Simulation summary

AgAl3 (Pmmm), on the lattice of NiAl3 by DFT (LDA) => wavenumber of the lowest-lying optical phonon at the Brillouin zone centre (negative if imaginary) 146.4 cm-1
L21 TiPd2In by DFT-PBEsol => elastic modulus C44 70.48 GPa, Poisson's ratio (Hill) 0.411
GaAl2AsP2 (Cm) by DFT-HSE06 (remark: doubtful) => effective mass of electrons 0.32 m_0
Co1 Ga1 Re2 (F-43m) by OFR2 => DOS within ~0.2 eV of E_F 0.321 states/eV per atom, average v_F 3.408 10⁵ m/s, spin polarization ratio near the Fermi energy 30.71 %, largest local magnetic moment (spin contribution) 1.429 μ_B
Hf1 Nb4 (R-3m) by DFT-PBEsol => wavenumber of the lowest-lying optical phonon at the Brillouin zone centre (negative if imaginary) 106.6 cm-1
Co3 Si1 (P6_3/mmc), -2.4% [0001] uniaxial strain by GFN1-xTB (tight binding) (remark: without LO-TO splitting) => highest-frequency Γ mode without LO–TO splitting 440 cm-1
O2 Te1 (Fdd2) by AFQMC => atomization energy per atom 3.636 eV atom⁻¹; vs measured: O2 Te1 (P41212): cohesive energy 241.8 kcal/mol
Mo2 Si4 Ta1 Ti1 (Pmm2), +1.5% [010] uniaxial strain by PET-OMAD-S (machine-learned potential) (remark: without LO-TO splitting) => highest-frequency Γ mode without LO–TO splitting 419 cm-1
Zr3Ti3Ge2As (P-62m) by DFT-r2SCAN => wavenumber of the lowest-lying optical phonon at the Brillouin zone centre (negative if imaginary) 138.8 cm-1
Al3 As1 Ga1 Sb3 (Pm) by DFT-PBEsol (remark: without LO-TO splitting) => highest-frequency Γ mode without LO–TO splitting 345 cm-1
BiAlF6 (R-3) by DFT-PBEsol => static k value 8.5
As2 B1 Ti6 (P-62m) by DFT (LDA) => average volume per atom 14.0 Å^3/atom
Rh3 Ru1 Sn8 (P422) by TM => DOS within ~0.4 eV of E_F 0.397 states/eV per atom
WSi2C3 (Imm2), +0.75% uniaxial strain along [001] by PET-OMat-S (machine-learned potential) => average volume per atom 11.4 Å^3/atom
ZrPtCuSn (F-43m) by DFT-PBEsol => ΔH_f -0.57 eV atom⁻¹
YTlSSe (P-6m2), -3.6% uniaxial strain along [0001] by LC-ωPBE => calculated minimum direct band gap 7.193 eV, ΔE vs. the undeformed cell 8.189 meV/atom, σ (uniaxial, tension positive) -2.610 GPa